Simulation summary

Crystal, Symmetry, Case, Theory, Remark, Result
cubic Li2PtSb, F-43m, -, SevenNet-0 (machine-learned potential), -, V/N 16.2 Å3/atom
rhombohedral NbW2B6, R-3m, -, RPA@r2SCAN, -, heat of formation -0.30 eV atom⁻¹
tetragonal ordered Ba0.5Sr0.5MgSi0.75Ge0.25, I4mm, -, GAM, -, heat of formation -0.03 eV atom⁻¹
Sc2SnTe, R3m, -, MS0, -, electronic density of states near the Fermi level (within about 0.2 eV) 0.344 states/eV per atom; average Fermi velocity 3.627 10⁵ m/s
FeAsTe, P21/c, "-3% uniaxial strain along [010], other dimensions held", PET-OMat-S (machine-learned potential), -, "E_strain 13.87 meV atom⁻¹; uniaxial stress (+ tensile, − compressive) -8.569 GPa"
triclinic CdAl2SeTe3, P1, -1.5% uniaxial strain along [010], DFT (r2SCAN), -, lowest optical phonon frequency at Γ (imaginary shown as negative) 53.74 cm⁻¹; direction-averaged optical dielectric constant 6.704; n_∞ (orientational average) 2.589
tetragonal Ag2HgZrTe4, I-42m, -, hybrid DFT (HSE06), doubtful: it includes the strain energy of another functional's geometry, heat of formation -0.43 eV atom⁻¹
cubic CaZn2Sn, Fm-3m, -, PET-MAD-S 1.6 (machine-learned potential), without LO-TO splitting, top zone-centre optical mode 190 cm⁻¹
rhombohedral CsNa2InCl6, R3, -, PET-OMAD-S (machine-learned potential), without LO-TO splitting, top zone-centre optical mode 265 cm⁻¹
Co6In2CN, Fm-3m, -, PET-OMat-S (machine-learned potential), -, "speed of sound (shear waves, polycrystal) 3.070 km s⁻¹; θ_D^el 455.1 K"
tetragonal ZrPtCu2, P4/mmm, -, DFT (r2SCAN), -, lowest optical phonon frequency at Γ (imaginary shown as negative) 78.25 cm⁻¹
trigonal CsPbO6I, P312, -, mBEEF, doubtful, hole effective mass m_h* harmonically averaged over directions 5.176 mₑ
tetragonal BaAuInGe2, I-4m2, on the lattice of BaAuAgGe2, HSE03, -, electronic density of states near the Fermi level (within about 0.2 eV) 0.201 states/eV per atom
cubic aluminum orthovanadate, F-43m, at 3 GPa, DFT-PBEsol, -, V/N 20.5 Å3/atom
tetragonal RbAuC2, P42/mmc, -, WC, -, maximum zone-centre phonon frequency ω_max of the modelled cell 2004 cm⁻¹
Ti2AlC MAX phase, P63/mmc, -, optB86b-vdW, -, V/N 13.8 Å3/atom